Simulation summary

elementary step CH$_{3}$C(CH$_{2}$)(CH$_{3}$)NH$_{2}$* + * → CH$_{3}$C(CH)(CH$_{3}$)NH$_{2}$* + H* on Ru(0001) / RPBE//rev-vdW-DF2 (remark: not checked against measurements) / reaction energy relative to isolated adsorbed species, without coadsorbate interactions -0.23 eV
dissociation equilibrium [Fe(C$_{2}$H$_{5}$NO$_{2}$)(OH)(H$_{2}$O)$_{4}$]²⁺ ⇄ H⁺ + [Fe(C$_{2}$H$_{4}$NO$_{2}$)(OH)(H$_{2}$O)$_{3}$]⁺ + H$_{2}$O in aqueous medium, ligand, in any protonation state: glycinate / LC-ωPBE-D3(BJ)/SMD//B3LYP-D4 with no outer waters and a literature proton hydration energy (remark: the same calculation in ωB97M-V/SMD missed its lab check; the method's mean absolute error on like measurements is 4.1 log units) / pK_a at 25 °C 0.1
wurtzite-structure Al$_{0.75}$Sc$_{0.25}$N with 8.33% of its cation sites occupied by Y, (0001)-oriented film at -3% biaxial strain, single Al$_{32}$Sc$_{12}$Y$_{4}$N$_{48}$ special quasirandom structure / DFT (PBEsol) (remark: the same calculation in HSE06 missed its lab check) / theoretical band-gap energy (counting any defect levels) 3.3 eV
the gas-phase dissociative ionization e⁻ + ZrF4(NHMe2) → ZrF4⁺ + HNMe2 + 2 e⁻ / PBE0-D3(BJ)//ωB97X-D3(BJ) (remark: not checked against measurements) / 0 K thermochemical threshold energy 14.73 eV
beta-Si$_{3}$N$_{4}$ in P6$_{3}$/m, no. 176, $\mathrm{Pt_{i}}$ center, charge +1, spin 1/2, about Ci symmetry, nucleus: Si with 4 N at 1.71 to 1.77 Å, 2.82 Å from the atom with the most spin, mean of 2 alike / HSE06 hybrid DFT (remark: the isotropic part lacks core polarization) / smallest-magnitude principal value of the ²⁹Si hyperfine tensor 0.19 MHz / median-magnitude eigenvalue of A(²⁹Si) 1.73 MHz / largest-magnitude principal value of the ²⁹Si hyperfine tensor 1.97 MHz
B$_{2}$H$_{6}$ on an otherwise clean Ir(111) surface, coverage 0.98 per nm², reacted: split into B2H3 (on Ir) and 3 × H (on Ir), 4 B-H bonds opened / RPBE / minimum B-Ir distance between adsorbate B and surface Ir 2.14 Å
amorphous InGaZnO_x (In/Ga/Zn molar ratio 2/1/3), O atom (bonded to 3 In and 1 Zn; 3.59 Å from the defect) at interstitial H (charge -1; as H on metal; nearest metals Ga at 1.6 Å, Ga at 2.0 Å, Zn at 2.6 Å, Zn at 3.1 Å and In at 3.3 Å) / LAK on r2SCAN geometries (remark: such values missed their lab check; a learned potential made the glass; usually not the lowest form at this charge) / ¹⁷O NMR quadrupolar coupling parameter C_Q 3.85 MHz
monoclinic ZrO2 in P21/c, Sb on Zr's site, charge +1, no free-carrier scattering, 1e20 defects/cm³, averaged over directions / r2SCAN + T-matrix and Boltzmann transport (remark: this method missed its lab check on dopants that give free carriers; the defect's scattering is probably a little low; the host's anharmonic force constants fit less well than usual) / lattice thermal conductivity κ$_{L}$ at 200 K 12.8 W/m-K / lattice thermal conductivity κ$_{L}$ at 400 K 6.94 W/m-K / lattice thermal conductivity κ$_{L}$ at 600 K 4.99 W/m-K
HfO$_{2}$/Ge(001), O atom (bonded to 2 Hf at 1.94 to 2.00 Å with an angle of 124°; 1.6 Å into the amorphous HfO2 from the interface) in a stack / HSE06 ΔSCF (remark: atoms' shifts narrowly missed their lab check; one small model of the interface) / O 1s XPS peak shift towards higher binding energy from the average position inside the amorphous HfO$_{2}$ -0.33 eV
hydroxylated ($\bar{1}$11) surface of monoclinic HfO$_{2}$, bearing 2.3 terminal and 2.3 bridging OH groups per square nanometre, reaction O-Hf(NMe2)3* → O-Hf(NMe2)(NMeCH2)* + HNMe2 (hydrogen transfer between ligands; following O-H* + Hf(NMe2)4 → O-Hf(NMe2)3* + HNMe2; the grafted Hf is bonded to two O of the surface), surface cell area 1.31 nm² / transition-state theory on RPBE//r2SCAN+rVV10 (remark: not checked against measurements; the products lie above the transition state) / log10 of k in 1/s for the activated step at a temperature of 100 °C -6.8 / log10 of k in 1/s for the activated step at a temperature of 200 °C -2.7 / log10 of k in 1/s for the activated step at a temperature of 300 °C 0.0 / log10 of k in 1/s for the activated step at a temperature of 400 °C 1.9
2H-AlN, ($\mathrm{v_{Al}}$ + $\mathrm{Mg_{Al}}$) complex, most stable geometry for each charge state / DD-r2SCAN (remark: the spin is unsure; not checked against measurements) / relaxation volume in charge state 0 10.5 Å³ / rate of change of formation energy with (001) in-plane biaxial tensile strain at charge 0 -249 meV/% / lowest slope of formation energy vs. tensile strain among defect orientations, uniaxial stress along [100], charge 0 -90 meV/% / rate of change of the formation energy with uniaxial-stress tensile strain along [100], q = 0, highest value over orientations -88 meV/%
gas-phase ion-pair formation e⁻ + MeSO3H → CH3SO3⁺ (rearranged) + H⁻ + e⁻, parent molecule: methanesulfonic acid / r2SCAN-D4//ωB97X-D3(BJ) (remark: not checked against measurements) / 0 K thermochemical threshold energy 12.34 eV